Calculated properties

Formula	Case	Functional	Remark	Result
N in place of one Mo atom 0.7 Å below the Mo(111) surface	N relaxes off the site	rev-vdW-DF2	this method missed its lab check on pure metals	substitution energy of N for Mo (N referenced to gas-phase NH3 minus 3/2 H2, Mo to solid Mo) 0.75 eV; segregation energy ΔE_seg referenced to a like site 5.2 Å beneath the surface (negative values favour this site) -1.61 eV
one S atom filling a single Ta vacancy 3.3 Å beneath the Si-terminated (10-12) facet of TaSi2	sulfur relaxes away from the ideal site	r²SCAN+rVV10 on rescaled rev-vdW-DF2 geometries	the same calculation in rev-vdW-DF2 missed its lab check on pure metals; a host atom moved far off its site; metastable, as a structure with a displaced host atom lies lower	substitution energy ΔE_sub (S reservoir: H2S gas minus H2, Ta reservoir: solid Ta) 3.92 eV; segregation energy ΔE_seg referenced to a like site 4.2 Å beneath the surface (negative values favour this site) -0.51 eV
Ge in place of one Ni atom 5.2 Å below the ferromagnetic Ni(100) surface	-	BEEF-vdW on rescaled rev-vdW-DF2 geometries	the same calculation in rev-vdW-DF2 missed its lab check on pure metals	energy to replace one nickel atom with germanium, using solid germanium and ferromagnetic solid nickel as reservoirs -0.82 eV
Al in place of one Si atom 1.9 Å below the Si-terminated PtSi(011) surface	axes b < a < c	rev-vdW-DF2	this method missed its lab check on pure metals	E_f(Al_Si) with respect to solid Al and Si -0.57 eV; segregation energy ΔE_seg referenced to a like site 5.1 Å beneath the surface (negative values favour this site) 0.27 eV
substitutional Hf on one Si site 4.6 Å below the Si-terminated NiSi2(111) surface	-	BEEF-vdW on rescaled rev-vdW-DF2 geometries	the same calculation in rev-vdW-DF2 missed its lab check on pure metals	E_f(Hf_Si) with respect to solid Hf and Si 0.09 eV
N-doped Cu(111) (one substitutional dopant, site 2.1 Å below the surface)	nitrogen relaxes away from the ideal site	rev-vdW-DF2	this method missed its lab check on pure metals	substitution energy of N for Cu (N referenced to gas-phase NH3 minus 3/2 H2, Cu to solid Cu) 3.22 eV; segregation energy ΔE_seg referenced to a like site 4.1 Å beneath the surface (negative values favour this site) -0.23 eV
In-doped Pt(111) (one substitutional dopant, site 2.3 Å below the surface)	-	r²SCAN+rVV10 on rescaled rev-vdW-DF2 geometries	the same calculation in rev-vdW-DF2 missed its lab check on pure metals	substitution energy of In for Pt (In referenced to gas-phase InH3 minus 3/2 H2, Pt to solid Pt) -3.99 eV; segregation energy ΔE_seg referenced to a like site 4.6 Å beneath the surface (negative values favour this site) -0.28 eV
C_Si defect 3.0 Å beneath the Co/Si-terminated (100) surface of CoSi	carbon relaxes away from the ideal site	rev-vdW-DF2	this method missed its lab check on pure metals; the clean slab may be magnetic	ΔE_sub for C replacing Si, with μ(C) = E(CH4, gas) − 2 E(H2, gas) and μ(Si) = E(solid Si) per atom 4.66 eV
Hf in place of one Al atom 5.3 Å below the Al-terminated Al3Ta(110) surface	-	rev-vdW-DF2	this method missed its lab check on pure metals	E_f(Hf_Al) with respect to solid Hf and Al 1.25 eV
one fluorine atom incorporated on the aluminum sublattice of IrAl at 4.4 Å below the Al/Ir-terminated (110) face	-	BEEF-vdW on rescaled rev-vdW-DF2 geometries	the same calculation in rev-vdW-DF2 missed its lab check on pure metals	substitution energy of F for Al (F referenced to gas-phase HF minus ½ H2, Al to solid Al) 5.67 eV
substitutional N on one Al site 5.4 Å below the Al-terminated Al3Ti(110) surface	nitrogen relaxes away from the ideal site	rev-vdW-DF2	this method missed its lab check on pure metals	substitution energy of N for Al (N referenced to gas-phase NH3 minus 3/2 H2, Al to solid Al) 1.30 eV
phosphorus replacing one host atom in the outermost plane of the ruthenium (10-10) surface	-	rev-vdW-DF2	this method missed its lab check on pure metals	substitution energy of P for Ru (P referenced to gas-phase PH3 minus 3/2 H2, Ru to solid Ru) -2.31 eV; segregation energy ΔE_seg referenced to a like site 4.6 Å beneath the surface (negative values favour this site) -2.61 eV
S-doped W(110) (one substitutional dopant, site 4.4 Å below the surface)	-	RPBE on rescaled rev-vdW-DF2 geometries	the same calculation in rev-vdW-DF2 missed its lab check on pure metals	substitution energy ΔE_sub (S reservoir: H2S gas minus H2, W reservoir: solid W) 2.79 eV
Si in place of one Sc atom 2.6 Å below the Al/Sc-terminated Al3Sc(111) surface	-	r²SCAN+rVV10 on rescaled rev-vdW-DF2 geometries	the same calculation in rev-vdW-DF2 missed its lab check on pure metals	E_f(Si_Sc) with respect to solid Si and Sc 3.13 eV; segregation energy ΔE_seg referenced to a like site 4.9 Å beneath the surface (negative values favour this site) -0.36 eV
I in place of one N atom in the top plane of the TiN(100) surface	iodine relaxes away from the ideal site	r²SCAN+rVV10 on rescaled rev-vdW-DF2 geometries	the same calculation in rev-vdW-DF2 missed its lab check on pure metals; run without spin, though it may be magnetic	substitution energy (I taken from gaseous HI minus ½ H2, N returned to gaseous NH3 minus 3/2 H2) -0.58 eV
one nitrogen atom incorporated on the aluminum sublattice of RuAl at 2.1 Å below the Al/Ru-terminated (110) face	nitrogen relaxes away from the ideal site	RPBE on rescaled rev-vdW-DF2 geometries	the same calculation in rev-vdW-DF2 missed its lab check on pure metals; metastable, as a structure with a displaced host atom lies over 1 eV lower	substitution energy of N for Al (N referenced to gas-phase NH3 minus 3/2 H2, Al to solid Al) 4.75 eV; segregation energy ΔE_seg referenced to a like site 4.2 Å beneath the surface (negative values favour this site) -0.08 eV
Zn in place of one Si atom 1.5 Å below the Si-terminated IrSi(011) surface	axes b < a < c	r²SCAN+rVV10 on rescaled rev-vdW-DF2 geometries	the same calculation in rev-vdW-DF2 missed its lab check on pure metals	E_f(Zn_Si) with respect to solid Zn and Si 1.83 eV; segregation energy ΔE_seg referenced to a like site 4.5 Å beneath the surface (negative values favour this site) 0.08 eV
Sn occupying a single Si vacancy 3.1 Å below the δ-Ni2Si(100) surface with Ni termination	axes chosen so that b < a < c	r²SCAN+rVV10 on rescaled rev-vdW-DF2 geometries	the same calculation in rev-vdW-DF2 missed its lab check on pure metals; the clean slab may be magnetic	substitution energy referenced to solid α-Sn and solid Si 1.93 eV
Br substituting for one Ir atom 2.2 Å beneath the stepped Ir(211) surface	-	rev-vdW-DF2	this method missed its lab check on pure metals	substitution energy of Br for Ir (Br referenced to gas-phase HBr minus ½ H2, Ir to solid Ir) 4.21 eV; segregation energy ΔE_seg referenced to a like site 4.6 Å beneath the surface (negative values favour this site) -0.52 eV
In in place of one Co atom 3.8 Å below the Si-terminated CoSi2(111) surface	-	rev-vdW-DF2	this method missed its lab check on pure metals; the thin clean slab is slightly more stable with its upper planes slid; metastable, as a structure with a displaced host atom lies lower	In_Co defect formation energy with chemical potentials from gas-phase InH3 minus 3/2 H2 for In and the ferromagnetic elemental solid for Co 1.92 eV
one P atom filling a single Mo vacancy 0.6 Å beneath the Si-terminated (110) facet of Mo3Si	phosphorus relaxes away from the ideal site	rev-vdW-DF2	this method missed its lab check on pure metals	substitution energy of P for Mo (P referenced to gas-phase PH3 minus 3/2 H2, Mo to solid Mo) 0.38 eV; segregation energy ΔE_seg referenced to a like site 4.1 Å beneath the surface (negative values favour this site) -0.28 eV
Al in place of one Si atom 5.3 Å below the Si-terminated ZrSi2(021) surface	axes c < a < b	r²SCAN+rVV10 on rescaled rev-vdW-DF2 geometries	the same calculation in rev-vdW-DF2 missed its lab check on pure metals	E_f(Al_Si) with respect to solid Al and Si 0.33 eV
Cl substituting for one Al atom in the top layer of Al/Rh-terminated RhAl(110)	Cl relaxes off the site	rev-vdW-DF2	this method missed its lab check on pure metals	substitution energy of Cl for Al (Cl referenced to gas-phase HCl minus ½ H2, Al to solid Al) 1.45 eV; segregation energy ΔE_seg referenced to a like site 4.3 Å beneath the surface (negative values favour this site) -4.40 eV
Nb_Si defect 0.3 Å beneath the Ni/Si-terminated (111) surface of NiSi	off-site relaxation of Nb, indices for a cell with b < a < c	rev-vdW-DF2	this method missed its lab check on pure metals	E_f(Nb_Si) with respect to solid Nb and Si 1.08 eV; segregation energy ΔE_seg referenced to a like site 4.9 Å beneath the surface (negative values favour this site) -0.59 eV
As in place of one Rh atom in the top plane of the Rh(111) surface	-	RPBE on rescaled rev-vdW-DF2 geometries	the same calculation in rev-vdW-DF2 missed its lab check on pure metals	substitution energy of As for Rh (As referenced to gas-phase AsH3 minus 3/2 H2, Rh to solid Rh) -1.68 eV; segregation energy ΔE_seg referenced to a like site 4.3 Å beneath the surface (negative values favour this site) -1.35 eV
As in place of one Ni atom 4.3 Å below the Al-terminated NiAl(100) surface	-	rev-vdW-DF2	this method missed its lab check on pure metals; the clean slab may be magnetic	As_Ni defect formation energy with chemical potentials from gas-phase AsH3 minus 3/2 H2 for As and the ferromagnetic elemental solid for Ni 1.91 eV
Sn-doped Ta(110) (one substitutional dopant, site 2.2 Å below the surface)	-	rev-vdW-DF2	this method missed its lab check on pure metals	substitution energy referenced to solid α-Sn and solid Ta 0.35 eV; segregation energy ΔE_seg referenced to a like site 4.6 Å beneath the surface (negative values favour this site) 0.51 eV
Sb in place of one Ru atom 2.2 Å below the Ru/Si-terminated CsCl-type RuSi(110) surface	-	r²SCAN+rVV10 on rescaled rev-vdW-DF2 geometries	the same calculation in rev-vdW-DF2 missed its lab check on pure metals; metastable, as a structure with a displaced host atom lies over 1 eV lower	substitution energy of Sb for Ru (Sb referenced to gas-phase SbH3 minus 3/2 H2, Ru to solid Ru) 3.59 eV; segregation energy ΔE_seg referenced to a like site 4.2 Å beneath the surface (negative values favour this site) -1.25 eV
substitutional Mg at the Ti site 4.7 Å below the Si-terminated C54-TiSi2(111) surface	c > b > a cell setting	RPBE on rescaled rev-vdW-DF2 geometries	the same calculation in rev-vdW-DF2 missed its lab check on pure metals; the clean surface is partly reconstructed	E_f(Mg_Ti) with respect to solid Mg and Ti 2.74 eV
Mg occupying a single Al vacancy 5.5 Å below the γ-TiAl(110) surface with Al termination	indices in the basis of the four-atom cell's lattice vectors	r²SCAN+rVV10 on rescaled rev-vdW-DF2 geometries	the same calculation in rev-vdW-DF2 missed its lab check on pure metals; the slab may have a lower magnetic state	E_f(Mg_Al) with respect to solid Mg and Al 1.49 eV
W-for-Ta substitution in amorphous Ta4N5	site-averaged	PBEsol on r²SCAN geometries	not checked against measurements; a learned potential made the glass	site-substitution energy against elemental bulk W and Ta 1.63 eV
Ge in place of one Nb atom 1.2 Å below the Si-terminated NbSi2(10-12) surface	Ge relaxes off the site	RPBE on rescaled rev-vdW-DF2 geometries	the same calculation in rev-vdW-DF2 missed its lab check on pure metals	E_f(Ge_Nb) with respect to solid Ge and Nb 2.18 eV; segregation energy ΔE_seg referenced to a like site 4.1 Å beneath the surface (negative values favour this site) -2.12 eV